We ran LAK on GaAlNAs in P3m1 and found that its D(E) averaged from about 0.4 eV below to about 0.4 eV above EF is 0.090 states/eV per atom.

We ran r²SCAN on a neutral V_Si center (site 4 of 5) in trigonal C5GeSi5Sn in P3m1 (36-atom supercell) and found that its D(E) averaged from about 0.4 eV below to about 0.4 eV above EF is 0.202 states/eV per atom.

We ran vdW-DF-C09 on an Ag_Au center in rhombohedral AuPd in R-3m (12.5% silver-substituted, +0.8% equibiaxial strain in (0001) ∥ cubic {111}) (remark: doubtful) and found that its D(E) averaged from about 0.4 eV below to about 0.4 eV above EF is 0.620 states/eV per atom.

We ran DFT-LDA on a Hf_Nb center in tetragonal MoNb2W2 in I4/mmm (with 25% hafnium) and found that its D(E) averaged from about 0.4 eV below to about 0.4 eV above EF is 0.622 states/eV per atom.

We ran GGA-PBEsol on cubic nickel (Ni) in Fm-3m and found that its D(E) averaged from about 0.4 eV below to about 0.4 eV above EF is 1.507 states/eV per atom, its electron spin polarization in an energy window around EF is -66.76 % and its maximum site-projected spin moment is 0.644 μ_B. As measured, Ni (Fm-3m) has an ordered moment of 0.6 μB (fcc, for Ni, 0 K, neutron diffraction).

We ran r²SCAN on orthorhombic O4RuW in Cmmm (biaxial ε∥ = -2% on (010) ≡ {110}_tet) and found that its D(E) averaged from about 0.4 eV below to about 0.4 eV above EF is 0.426 states/eV per atom.

When TiNbO4 in Cmmm is calculated with GGA-PBEsol (remark: doubtful), the D(E) averaged from about 0.4 eV below to about 0.4 eV above EF is 0.470 states/eV per atom.

We ran GGA-PBEsol on cubic Al2CoRu in Fm-3m and found that its D(E) averaged from about 0.4 eV below to about 0.4 eV above EF is 0.655 states/eV per atom.

When a Cl_Se center in orthorhombic Cu3SSe2 in Cmcm (site fraction 1/12) is calculated with GGA-PBE, the D(E) averaged from about 0.4 eV below to about 0.4 eV above EF is 0.445 states/eV per atom.

When a N_O center (site 1 of 12) in orthorhombic O12Re3W in Pmm2 (with 8.33% nitrogen) is calculated with rev-vdW-DF2 (remark: doubtful: the average over energy may be far from the value at the Fermi level itself, and can even change the other way), the D(E) averaged from about 0.4 eV below to about 0.4 eV above EF is 0.290 states/eV per atom.

We ran GGA-PBEsol on a neutral Li_i center in tetragonal ordered Ge0.75Sn0.25 in P-4m2 (32-atom supercell) and found that its D(E) averaged from about 0.4 eV below to about 0.4 eV above EF is 0.182 states/eV per atom.

When a neutral V_Nb center (site 4 of 4) in monoclinic BC3Nb6 in C2 (30-atom supercell) is calculated with r2SCAN+D3(BJ), the D(E) averaged from about 0.4 eV below to about 0.4 eV above EF is 0.370 states/eV per atom.